Simulation summary

At the r2SCAN meta-GGA level, Ga4AsP3 [Cm] shows an incompressibility of 84 GPa.

According to HSE06 hybrid DFT, PdTi2Si2 [No. 71] has a minimum optical phonon frequency ω_min at the Γ point (imaginary modes negative) of 146.3 cm^-1.

According to r2SCAN meta-GGA, ordered LuGaSi0.5Ge1.5O7 [No. 12] has a ΔHf of -2.43 eV/atom.

At the r2SCAN meta-GGA level, stannite-type InZn2CuS4 (+1.6% uniaxial strain along [110]) shows a minimum optical phonon frequency ω_min at the Γ point (imaginary modes negative) of 82.64 cm^-1.

At the DFT-LDA level, VRu2 [Immm] shows a density of states N(E) averaged over approximately EF ± 0.2 eV of 1.421 states/eV per atom and a mean magnitude of the group velocity on the Fermi surface of 3.312 10⁵ m/s.

According to r2SCAN0, BeZnTe2 [R3m] has a calculated bandgap of 3.51 eV.

At the HSE06 hybrid DFT level, ScAgSe2 [No. 122] shows a calculated bandgap of 2.65 eV.

According to r2SCAN meta-GGA, AlCo2FeC [No. 123] (-1% biaxial strain in the (100) plane) (remark: without LO-TO splitting) has a highest phonon wavenumber at q = 0 (without LO–TO splitting) of 741 cm^-1.